Simulation summary

* hexagonal Rh₃Ta₂Ge (space group P6₃/mmc): DFT-r2SCAN volume per atom 15.2 Å³ per atom
* hexagonal Ti₅Si₃ (space group P6₃/mcm): a learned potential, harmonic, on a structure that the potential relaxed and DFT didn't MLIP-predicted lowest ω_opt(Γ) (< 0 if imaginary) 105 1/cm, ω_max(Γ) (MLIP, no LO-TO splitting) 452 1/cm, lowest phonon frequency at cell-doubling wavevectors from a machine-learning potential (negative if imaginary) 100 1/cm, largest imaginary phonon frequency from a machine-learning potential (given as negative, 0 if none) 0 1/cm, highest phonon frequency from a machine-learned interatomic potential 452 1/cm, average phonon frequency from a machine-learning interatomic potential 268 1/cm